Computed values

Compound; Space group; Method; Remark; Static εr
Cs4TlBr5; I4; DFT (PBEsol); -; 8.2
gallium antimonate (GaSbO₄); C2/m, No. 12; DFT (r2SCAN); -; 12.1
palladium tetrafluoride (PdF₄); Fdd2, No. 43; DFT (PBEsol); doubtful; 5.7
Li2MgThTe4; P2/m; DFT (PBEsol); doubtful; 22.5